ordered Cd₀.₅Hg₀.₅In₄Sb₄Se in Cm, No. 8 | PET-OMat-S (machine-learned potential) (remark: doubtful) | energy of mixing from CdIn4Sb4Se and HgIn4Sb4Se in the R3m structure: -1.156 meV/atom